With DFT (PBEsol), we obtain for F4LiSc [R-3m, rhombohedral] (+3% shear, axes [0001] and [1-100]) an E(ε) − E(0) of 1.032 meV per atom and a shear stress component of 1.128 GPa. Calculations on Al2NP [R3m] (-1.5% biaxial strain in the (0001) plane) with DFT (PBEsol) yield an E(ε) − E(0) of 4.843 meV per atom and a mean biaxial stress (tension positive) of -3.568 GPa. Calculations on HfZr3O8 [P-42m] (+2% biaxial strain in the (001) plane, other dimensions held) with DFT-LDA yield an E(ε) − E(0) of 14.08 meV per atom and a mean biaxial stress (tension positive) of 9.037 GPa. With MACE-MPA-0 (machine-learned potential), we obtain for CGe2Si2 [R3m, rhombohedral] (under biaxial strain of -3% in the (0001) plane) an E(ε) − E(0) of 10.78 meV per atom and a mean biaxial stress (tension positive) of -2.985 GPa. With PET-OMAD-S (machine-learned potential), we obtain for AlAs4In4P [Cm, monoclinic] (under biaxial strain of -2% in the (010) plane) an E(ε) − E(0) of 7.411 meV per atom and a mean biaxial stress (tension positive) of -2.242 GPa. Calculations on a sheet of BiSbSeTe2 (+4% biaxial strain in its plane) with RPBE yield an E(ε) − E(0) of 21.88 meV per atom and an average in-plane stress (tensile positive) of 2.517 N/m. With MACE-MPA-0+D3(BJ) (machine-learned potential), we obtain for BaHfO6SrTi [Pmmm, orthorhombic] (uniaxially strained by -3% along [001]) an E(ε) − E(0) of 10.50 meV per atom and a uniaxial stress σ (positive in tension) of -8.528 GPa. Calculations on C4Si3Ta [P3m1, trigonal] (uniaxially strained by +3% along [11-20]) with PET-MAD-S 1.6 (machine-learned potential) yield an E(ε) − E(0) of 11.58 meV per atom and a uniaxial stress σ (positive in tension) of 10.83 GPa. Calculations on Mg2O3Zn [C2/m, monoclinic] ((001) in-plane biaxial strain of +1.5%, no out-of-plane cell relaxation) with rigid-ion Morse (force field) yield an E(ε) − E(0) of 5.282 meV per atom and a mean biaxial stress (tension positive) of 5.812 GPa. Calculations on InAl2As2Sb [Imm2] (+1.6% uniaxial strain along [010]) with PET-OMAD-S (machine-learned potential) yield an E(ε) − E(0) of 1.523 meV per atom and a uniaxial stress σ (positive in tension) of 1.202 GPa. Calculations on GeO8Si3 [Cmmm, orthorhombic] (under biaxial strain of +0.5% in the (001) plane) with MACE-MPA-0 (machine-learned potential) yield an E(ε) − E(0) of 0.550 meV per atom and a mean biaxial stress (tension positive) of 2.064 GPa. With PET-OMat-S (machine-learned potential), we obtain for GeSiZr2 [Pmn2_1, orthorhombic] (under biaxial strain of -2% in the (001) plane) an E(ε) − E(0) of 12.67 meV per atom and a mean biaxial stress (tension positive) of -5.729 GPa. Calculations on AlN4ScY2 [R3m, rhombohedral] (+4.5% shear, axes [1-100] and [11-20]) with PET-MAD-S 1.6 (machine-learned potential) yield an E(ε) − E(0) of 7.185 meV per atom and a shear stress component of 4.283 GPa. Calculations on GaInSe2 [P6_3mc, hexagonal] ((0001) in-plane biaxial strain of -1.5%, no out-of-plane cell relaxation) with PET-OMat-S+D3(BJ) (machine-learned potential) yield an E(ε) − E(0) of 3.784 meV per atom and a mean biaxial stress (tension positive) of -1.538 GPa. Calculations on Sn3SiO8 [C2/m] (+1% biaxial strain in the (001) plane, other dimensions held) with PET-OMAD-S (machine-learned potential) yield an E(ε) − E(0) of 3.246 meV per atom and a mean biaxial stress (tension positive) of 4.641 GPa. With DFT-LDA, we obtain for O4SiSn [C2, monoclinic] (under biaxial strain of +2% in the (010) plane) an E(ε) − E(0) of 0.403 meV per atom and a mean biaxial stress (tension positive) of 0.413 GPa. Calculations on GeO4Si [Cmmm, orthorhombic] (uniaxial ε_[100] = +1.5%, ε⊥ = 0) with rigid-ion Morse (force field) yield an E(ε) − E(0) of 2.744 meV per atom and a uniaxial stress σ (positive in tension) of 6.439 GPa. With PET-OMat-S (machine-learned potential), we obtain for Co3Cu3FeNb [P-4m2, tetragonal] (uniaxially strained by -1.2% along [001]) an E(ε) − E(0) of 0.636 meV per atom and a uniaxial stress σ (positive in tension) of -1.393 GPa. With PET-MAD-S 1.6 (machine-learned potential), we obtain for MgO3Zn2 [I-4m2, tetragonal] (under biaxial strain of -0.5% in the (100) plane) an E(ε) − E(0) of 0.446 meV per atom and a mean biaxial stress (tension positive) of -1.175 GPa. Calculations on an isolated sheet of Hf2SSe3 (+3% in-plane biaxial strain) with DFT (PBE) yield an E(ε) − E(0) of 18.02 meV per atom and an average in-plane stress (tensile positive) of 2.237 N/m. With PET-MAD-S 1.6 (machine-learned potential), we obtain for B2La [P6/mmm, hexagonal] (under biaxial strain of +3% in the (11-20) plane) an E(ε) − E(0) of 17.52 meV per atom and a mean biaxial stress (tension positive) of 5.924 GPa. Calculations on Mn5Pt2Re [P4/mmm, tetragonal] (under biaxial strain of +3% in the (001) plane) with SevenNet-l3i5 (machine-learned potential) (remark: doubtful: it relaxed to a cell whose proportions differ from the given one's by over 8%) yield an E(ε) − E(0) of -0.121 meV per atom and a mean biaxial stress (tension positive) of -1.556 GPa. Calculations on GaInN2 [P3m1, trigonal] (uniaxially strained by +2.4% along [0001]) with AM05 yield an E(ε) − E(0) of 6.160 meV per atom and a uniaxial stress σ (positive in tension) of 6.240 GPa. Calculations on LaLiP2Pb [Pmmm, orthorhombic] (uniaxially strained by +1.5% along [100]) with PET-MAD-S 1.6 (machine-learned potential) yield an E(ε) − E(0) of 1.487 meV per atom and a uniaxial stress σ (positive in tension) of 1.397 GPa. With DFT (PBEsol), we obtain for GeSc2SeTe3 [Imm2, orthorhombic] (uniaxial ε_[001] = +3%, ε⊥ = 0) an E(ε) − E(0) of 6.811 meV per atom and a uniaxial stress σ (positive in tension) of 2.296 GPa. With DFT (PBEsol), we obtain for an isolated sheet of Ge3O9Sb2 (uniaxially strained in-plane by +1%, normal to a shortest lattice vector) an E(ε) − E(0) of 0.117 meV per atom and an in-plane uniaxial stress (+ tensile, − compressive) of 0.184 N/m. Calculations on C5Si3 [P-43m, cubic] (under biaxial strain of -2.25% in the (001) plane) with WC yield an E(ε) − E(0) of 17.03 meV per atom and a mean biaxial stress (tension positive) of -12.71 GPa. With DFT (PBE), we obtain for anti-CdI2-type CTa2 (under biaxial strain of +2.4% in the (0001) plane) (remark: doubtful: it includes the strain energy of another functional's geometry) an E(ε) − E(0) of 8.308 meV per atom. With CHGNet 0.3.0 (machine-learned potential), we obtain for NiSiW [Amm2, orthorhombic] (+1.5% shear, axes [010] and [100]) an E(ε) − E(0) of 0.190 meV per atom and a shear stress component of 0.354 GPa. Calculations on CdHg2Te5Zn2 [Imm2, orthorhombic] (uniaxially strained by +1.5% along [100]) with PET-OMAD-S+D3(BJ) (machine-learned potential) yield an E(ε) − E(0) of 0.880 meV per atom and a uniaxial stress σ (positive in tension) of 0.621 GPa. Calculations on GeSi2Sn3 [P3m1, trigonal] (under biaxial strain of +0.5% in the (10-10) plane) with SevenNet-l3i5 (machine-learned potential) yield an E(ε) − E(0) of 0.382 meV per atom and a mean biaxial stress (tension positive) of 0.434 GPa. Calculations on GaIn3P4 [P-43m, cubic] (uniaxially strained by -2.4% along [110]) with DFT (PBEsol) yield an E(ε) − E(0) of 4.409 meV per atom and a uniaxial stress σ (positive in tension) of -2.436 GPa.